First-principles data

Formula & Space group & Functional & Result \\
\hline
PaSiB & P-6m2 & DFT (r2SCAN) & interband ε2 (0.5 eV) 48; interband ε2 (0.75 eV) 60; interband ε2 (1 eV) 51; interband ε2 (1.25 eV) 44; interband ε2 (1.5 eV) 27; interband ε2 (2 eV) 16 \\
Ca4IrCu & C2/c & DFT (r2SCAN) & interband ε2 (0.5 eV) 63; interband ε2 (0.75 eV) 45; interband ε2 (1 eV) 34; interband ε2 (1.25 eV) 24; interband ε2 (1.5 eV) 17; interband ε2 (2 eV) 10 \\
Ca2PtCu & P21/m & DFT (r2SCAN) & interband ε2 (3 eV) 7.6; interband ε2 (5 eV) 4.8 \\
Sr2Rh3Ge5 & Ibam & DFT (r2SCAN) & interband ε2 (0.5 eV) 91; interband ε2 (0.75 eV) 43; interband ε2 (1 eV) 28; interband ε2 (1.25 eV) 23; interband ε2 (1.5 eV) 21; interband ε2 (2 eV) 16 \\
PdAl2 & Fm-3m & DFT (r2SCAN) & interband ε2 (0.5 eV) 36; interband ε2 (0.75 eV) 24; interband ε2 (1 eV) 15; interband ε2 (1.25 eV) 6.6; interband ε2 (1.5 eV) 3.9; interband ε2 (2 eV) 2.0 \\
Ca2La2PdPt2 & C2/m & DFT (r2SCAN) & interband ε2 (3 eV) 7.8; interband ε2 (5 eV) 7.3 \\
TiVC2 & R-3m & DFT (r2SCAN) & interband ε2 (0.5 eV) 46; interband ε2 (0.75 eV) 20; interband ε2 (1 eV) 12; interband ε2 (1.25 eV) 12; interband ε2 (1.5 eV) 13; interband ε2 (2 eV) 15 \\
Zr4Os2C & Fd-3m & DFT (r2SCAN) & interband ε2 (0.5 eV) 69; interband ε2 (0.75 eV) 55; interband ε2 (1 eV) 49; interband ε2 (1.25 eV) 38; interband ε2 (1.5 eV) 37; interband ε2 (2 eV) 26 \\
SrMgIn3 & I-4m2 & DFT (r2SCAN) & interband ε2 (0.5 eV) 15; interband ε2 (0.75 eV) 18; interband ε2 (1 eV) 24; interband ε2 (1.25 eV) 26; interband ε2 (1.5 eV) 26; interband ε2 (2 eV) 29 \\
Sc6SiTe3Se2 & C2/m & DFT (r2SCAN) & interband ε2 (0.5 eV) 17; interband ε2 (0.75 eV) 15; interband ε2 (1 eV) 6.5; interband ε2 (1.25 eV) 11; interband ε2 (1.5 eV) 10; interband ε2 (2 eV) 7.4 \\
Nb2PdTe6 & C2/m & r2SCAN+rVV10 & interband ε2 (0.5 eV) 8.9; interband ε2 (0.75 eV) 7.7; interband ε2 (1 eV) 15; interband ε2 (1.25 eV) 18; interband ε2 (1.5 eV) 15; interband ε2 (2 eV) 14 \\
La9Ga4 & I4/m & DFT (r2SCAN) & interband ε2 (0.5 eV) 68; interband ε2 (0.75 eV) 46; interband ε2 (1 eV) 40; interband ε2 (1.25 eV) 37; interband ε2 (1.5 eV) 33; interband ε2 (2 eV) 26 \\